Computed values

Crystal & Space group & Theory & Volume [Å³/atom] \\
\hline
Al1 Sc2 Zn3 & P6$_{3}$/mmc, #194 & DFT-r2SCAN & 16.8 \\
Co1 Hf2 Ni1 & P4/mmm, #123 & DFT-r2SCAN & 15.9 \\
Mo1 Pd5 & P$\bar{6}$2m, #189 & DFT-r2SCAN & 14.8 \\
K4Mo2O6S2·3H2O & C2/c & DFT-r2SCAN & 16.4 \\
Ag2 Ba3 Sn3 & Cmcm, #63 & DFT-r2SCAN & 34.0 \\
Bi7 O24 Ti6 Y1 & P1, #1 & DFT-r2SCAN & 12.8 \\
Li2CaSiSe4 & I-42m & DFT-r2SCAN & 22.6 \\
ZnIn2 & Fm-3m & DFT-r2SCAN & 23.3 \\